{"compound": "m-HfO₂", "system": "Hf-site Ti next to O-site N (TiHf–NO), charge 0, spin 1/2, on the O site with 3 Hf at a mean 2.08 Å, about C1 symmetry, nucleus: O with 3 Hf at 2.02 to 2.16 Å, 2.81 Å from the atom with the most spin", "method": "HSE", "remark": "this charge is never the stable one", "¹⁷O principal hyperfine coupling constant (smallest in magnitude) [MHz]": -4.52, "¹⁷O HFC principal value A_ii (second largest in magnitude) [MHz]": -4.79, "¹⁷O HFC principal value A_ii (greatest in magnitude) [MHz]": -18.7, "core-polarization contribution to the ¹⁷O isotropic hyperfine coupling constant [MHz]": 3.75}
{"compound": "monoclinic ZrO2", "space_group": "P21/c", "system": "Pb on Zr's site, charge +1, spin 1/2, about C1 symmetry, nucleus: O with 3 Zr at 2.06 to 2.14 Å, 4.94 Å from the atom with the most spin", "method": "HSE", "¹⁷O principal hyperfine coupling constant (smallest in magnitude) [MHz]": 0.44, "¹⁷O HFC principal value A_ii (second largest in magnitude) [MHz]": 0.70, "¹⁷O HFC principal value A_ii (greatest in magnitude) [MHz]": -10.3, "core-polarization contribution to the ¹⁷O isotropic hyperfine coupling constant [MHz]": 3.04}
{"compound": "monoclinic Ga₂O₃", "system": "Ga-site Si next to Ga-site Li (SiGa–LiGa), charge 0, spin 1/2, on the Ga site with 4 O at a mean 1.84 Å and the Ga site with 4 O at a mean 1.84 Å, about C1 symmetry, nucleus: O with 3 Ga at 1.85 to 1.99 Å, 2.53 Å from the atom with the most spin", "method": "HSE", "¹⁷O principal hyperfine coupling constant (smallest in magnitude) [MHz]": -8.50, "¹⁷O HFC principal value A_ii (second largest in magnitude) [MHz]": -8.59, "¹⁷O HFC principal value A_ii (greatest in magnitude) [MHz]": -68.5, "core-polarization contribution to the ¹⁷O isotropic hyperfine coupling constant [MHz]": 16.9}
{"compound": "α-Al2O3", "space_group": "R-3c", "system": "Ga on Al's site next to Ga on Al's site, charge -1, spin 1/2, about C1 symmetry, nucleus: O with 2 Al at 1.80 to 1.89 Å and 1 Ga at 1.86 Å, 2.29 Å from the atom with the most spin", "method": "HSE", "remark": "this charge is never the stable one", "¹⁷O principal hyperfine coupling constant (smallest in magnitude) [MHz]": -65.7, "¹⁷O HFC principal value A_ii (second largest in magnitude) [MHz]": -65.9, "¹⁷O HFC principal value A_ii (greatest in magnitude) [MHz]": -84.3, "core-polarization contribution to the ¹⁷O isotropic hyperfine coupling constant [MHz]": 3.65}
{"compound": "rock salt MgO", "system": "Mg-site Na next to Mg-site B (NaMg–BMg), charge +1, spin 1/2, about C1 symmetry, nucleus: O with 5 Mg at 2.02 to 2.06 Å, 3.14 Å from the atom with the most spin", "method": "HSE", "¹⁷O principal hyperfine coupling constant (smallest in magnitude) [MHz]": 1.11, "¹⁷O HFC principal value A_ii (second largest in magnitude) [MHz]": 1.15, "¹⁷O HFC principal value A_ii (greatest in magnitude) [MHz]": -10.1, "core-polarization contribution to the ¹⁷O isotropic hyperfine coupling constant [MHz]": 2.98}
{"compound": "HfZrO₄", "space_group": "Pc", "system": "H in an interstitial position next to Hf-site W (Hᵢ–W_Hf), polar orthorhombic phase, Hf and Zr in alternate (001) planes, charge 0, spin 1/2, about C1 symmetry, nucleus: O with 1 H at 2.08 Å, 1 W at 2.12 Å, 2 Zr at 2.14 to 2.32 Å and 1 Hf at 2.15 Å, 2.12 Å from the atom with the most spin", "method": "HSE", "¹⁷O principal hyperfine coupling constant (smallest in magnitude) [MHz]": -4.25, "¹⁷O HFC principal value A_ii (second largest in magnitude) [MHz]": 4.96, "¹⁷O HFC principal value A_ii (greatest in magnitude) [MHz]": 9.65, "core-polarization contribution to the ¹⁷O isotropic hyperfine coupling constant [MHz]": 0.35}
{"compound": "cubic Y2O3", "space_group": "Ia-3", "system": "Ca on Y's site next to a vacancy of O, charge 0, spin 1/2, on the Y site with 6 O at a mean 2.28 Å, about C1 symmetry, nucleus: O with 4 Y at 2.25 to 2.32 Å, 4.54 Å from the atom with the most spin", "method": "HSE", "¹⁷O principal hyperfine coupling constant (smallest in magnitude) [MHz]": -6.91, "¹⁷O HFC principal value A_ii (second largest in magnitude) [MHz]": -7.07, "¹⁷O HFC principal value A_ii (greatest in magnitude) [MHz]": -14.1, "core-polarization contribution to the ¹⁷O isotropic hyperfine coupling constant [MHz]": 1.53}
{"compound": "ZrSiO₄", "space_group": "I4₁/amd", "system": "O-site N next to Zr-site La (NO–LaZr), charge 0, spin 1, about Cs symmetry, nucleus: O with 1 Si at 1.63 Å and 2 Zr at 2.15 to 2.30 Å, 2.59 Å from the atom with the most spin, mean of 2 alike", "method": "HSE", "remark": "the ground state is unsure", "¹⁷O principal hyperfine coupling constant (smallest in magnitude) [MHz]": -2.58, "¹⁷O HFC principal value A_ii (second largest in magnitude) [MHz]": -2.72, "¹⁷O HFC principal value A_ii (greatest in magnitude) [MHz]": -20.8, "core-polarization contribution to the ¹⁷O isotropic hyperfine coupling constant [MHz]": 4.76}
{"compound": "anatase (TiO₂)", "system": "Ti-site Co (CoTi), charge -1, spin 2, about Cs symmetry, nucleus: O with 1 Co at 1.88 Å and 2 Ti at 1.92 to 1.97 Å, 1.88 Å from the atom with the most spin", "method": "HSE", "¹⁷O principal hyperfine coupling constant (smallest in magnitude) [MHz]": -15.0, "¹⁷O HFC principal value A_ii (second largest in magnitude) [MHz]": -18.3, "¹⁷O HFC principal value A_ii (greatest in magnitude) [MHz]": -26.6, "core-polarization contribution to the ¹⁷O isotropic hyperfine coupling constant [MHz]": 5.83}
{"compound": "rutile GeO2", "space_group": "P42/mnm", "system": "Au on Ge's site, charge 0, spin 1/2, about C2h symmetry, nucleus: O with 2 Ge at 1.82 to 1.84 Å and 1 Au at 2.10 Å, 2.1 Å from the atom with the most spin, mean of 2 alike", "method": "HSE", "¹⁷O principal hyperfine coupling constant (smallest in magnitude) [MHz]": -70.2, "¹⁷O HFC principal value A_ii (second largest in magnitude) [MHz]": -70.8, "¹⁷O HFC principal value A_ii (greatest in magnitude) [MHz]": -173, "core-polarization contribution to the ¹⁷O isotropic hyperfine coupling constant [MHz]": 27.9}
{"compound": "wurtzite ZnO", "space_group": "P6₃mc", "system": "Zn-site Pt (PtZn), charge -1, spin 1/2, about Cs symmetry, nucleus: O with 3 Zn at 1.90 to 2.01 Å and 1 Pt at 2.04 Å, 2.04 Å from the atom with the most spin, mean of 2 alike", "method": "HSE", "¹⁷O principal hyperfine coupling constant (smallest in magnitude) [MHz]": 1.09, "¹⁷O HFC principal value A_ii (second largest in magnitude) [MHz]": -1.30, "¹⁷O HFC principal value A_ii (greatest in magnitude) [MHz]": -20.6, "core-polarization contribution to the ¹⁷O isotropic hyperfine coupling constant [MHz]": 3.79}
{"compound": "quartz (SiO₂)", "space_group": "P3₂21", "system": "Si-site Ir (IrSi), charge -2, spin 1/2, about C1 symmetry, nucleus: O with 1 Si at 1.58 Å and 1 Ir at 1.98 Å, 1.98 Å from the atom with the most spin", "method": "HSE", "¹⁷O principal hyperfine coupling constant (smallest in magnitude) [MHz]": 6.95, "¹⁷O HFC principal value A_ii (second largest in magnitude) [MHz]": 9.87, "¹⁷O HFC principal value A_ii (greatest in magnitude) [MHz]": -37.9, "core-polarization contribution to the ¹⁷O isotropic hyperfine coupling constant [MHz]": 10.8}